Computed values

Task: estimate the r2SCAN+rVV10 result for antipolar orthorhombic (Pbca) ZrO2 with N on 3.12% of the anion sites and H on 3.12% of the anion sites (Zr$_{32}$O$_{60}$N$_{2}$H$_{2}$ supercell, cell shape and volume relaxed to zero stress) (remark: not checked against measurements).
Answer: smallest of the three pseudocubic lattice parameters 5.036 Å, intermediate pseudocubic lattice constant 5.101 Å and longest pseudocubic lattice parameter 5.256 Å

Q: What does r2SCAN+rVV10 give for non-polar orthorhombic (Pbcn) Hf0.5Zr0.5O2 (clamped to the polar phase's (011) plane at +2% biaxial strain, in its own lowest orientation, one quasi-random Hf16Zr16O64 cell) (remark: not checked against measurements)?
A: The smallest of the three pseudocubic lattice parameters is 4.862 Å, the intermediate pseudocubic lattice constant is 5.355 Å and the longest pseudocubic lattice parameter is 5.613 Å.

Task: estimate the GGA-PBEsol result for polar Pca2₁ ZrO$_{2}$ containing Zn on 3.12% of cation sites together with compensating O-site vacancies on 1.56% of O sites (in-plane lattice fixed to the polar phase's (111) plane at +2% biaxial strain, most stable orientation of this phase, one Zr$_{31}$ZnO$_{63}$ special quasirandom structure) (remark: not checked against measurements).
Answer: smallest of the three pseudocubic lattice parameters 5.090 Å, intermediate pseudocubic lattice constant 5.109 Å and longest pseudocubic lattice parameter 5.304 Å

Q: What does LDA give for La,Nb co-doped antipolar orthorhombic Pbca ZrO$_{2}$ with 6.25% La and 6.25% Nb on the cation sites (in-plane lattice fixed to the polar phase's (001) plane at -2% biaxial strain, most stable orientation of this phase, one Zr$_{28}$La$_{2}$Nb$_{2}$O$_{64}$ special quasirandom structure) (remark: not checked against measurements)?
A: The smallest of the three pseudocubic lattice parameters is 4.951 Å, the intermediate pseudocubic lattice constant is 5.126 Å and the longest pseudocubic lattice parameter is 5.233 Å.

Q: What does r2SCAN+rVV10 give for polar Pca2₁ HfO$_{2}$ containing In on 6.25% of cation sites together with compensating O-site vacancies on 1.56% of O sites (in-plane lattice fixed to the polar phase's (111) plane at -2% biaxial strain, most stable orientation of this phase, one Hf$_{30}$In$_{2}$O$_{63}$ special quasirandom structure) (remark: not checked against measurements)?
A: The smallest of the three pseudocubic lattice parameters is 5.002 Å, the intermediate pseudocubic lattice constant is 5.023 Å and the longest pseudocubic lattice parameter is 5.194 Å.

Task: estimate the r²SCAN result for tetragonal (P42/nmc) Hf0.75Zr0.25O2 with Gd on 6.25% of the cation sites and compensating vacancies on 1.56% of the O sites (stress-free, one quasi-random Hf23Zr7Gd2O63 cell) (remark: not checked against measurements).
Answer: smallest of the three pseudocubic lattice parameters 5.091 Å, intermediate pseudocubic lattice constant 5.104 Å and longest pseudocubic lattice parameter 5.194 Å

Task: estimate the GGA-PBEsol result for the antipolar Pbca phase of ZrO$_{2}$ with 3.12% of anion sites occupied by N and 1.56% of O sites left vacant for charge compensation (sharing the in-plane lattice of the polar phase's (001) film at -2% biaxial strain, in the orientation where its own energy is lowest, Zr$_{32}$O$_{61}$N$_{2}$ computational cell) (remark: not checked against measurements).
Answer: smallest of the three pseudocubic lattice parameters 4.953 Å, intermediate pseudocubic lattice constant 5.146 Å and longest pseudocubic lattice parameter 5.259 Å

Q: What does LDA give for polar Pca2₁ Hf$_{0.5}$Zr$_{0.5}$O$_{2}$ containing Be on 3.12% of cation sites together with compensating O-site vacancies on 1.56% of O sites (in-plane lattice fixed to the polar phase's (111) plane at -2% biaxial strain, most stable orientation of this phase, one Zr$_{16}$Hf$_{15}$BeO$_{63}$ special quasirandom structure) (remark: not checked against measurements)?
A: The smallest of the three pseudocubic lattice parameters is 4.959 Å, the intermediate pseudocubic lattice constant is 4.990 Å and the longest pseudocubic lattice parameter is 5.157 Å.